Calculated properties

hydroxylated α-cristobalite SiO2(101) with 4.9 single silanols per nm², reaction O-Mn(EtCp)* + H2O → O-Mn(OH)* + EtCpH (co-reactant's ligand exchange; following O-H* + Mn(EtCp)2 → O-Mn(EtCp)* + EtCpH; the grafted Mn is bonded to one O and one OH of the surface), surface supercell of 1.63 nm²
functional: transition-state theory on HSE06-D3(BJ)//r²SCAN+rVV10
remark: r2SCAN+rVV10 missed its lab check on barriers; the products lie above the transition state
log10 of the reaction rate per free site in s⁻¹ from the gas at 1 Torr and 100 °C: 2.7
log10 of the reaction rate per free site in s⁻¹ from the gas at 1 Torr and 200 °C: 2.5
log10 of the reaction rate per free site in s⁻¹ from the gas at 1 Torr and 300 °C: 2.4
log10 of the reaction rate per free site in s⁻¹ from the gas at 1 Torr and 400 °C: 2.3
common logarithm of the rate constant in s⁻¹ for the adsorbed reactant to cross the barrier at 100 °C: 4.4
common logarithm of the rate constant in s⁻¹ for the adsorbed reactant to cross the barrier at 200 °C: 6.0